Computed values

## La8InGa2 [Immm]
DFT (r2SCAN) results
unscreened free-carrier plasma energy ħω_p: 2.39 eV
minimum principal-axis bare plasma energy ħω_p,min: 2.33 eV
first (lowest) plasmon energy: 10.72 eV
localized surface plasmon resonance quality factor −ε_1/ε_2 at 633 nm: 0.42
opaque-surface solar absorptance α_sol: 34 %
visible transmittance T_vis at a film thickness of 10 nm: 20 %

## tetragonal Fe-Ni-Pt compound FeNi3Pt12 [P4/mmm]
DFT (r2SCAN) results
mean atomic volume: 14.4 Å³ per atom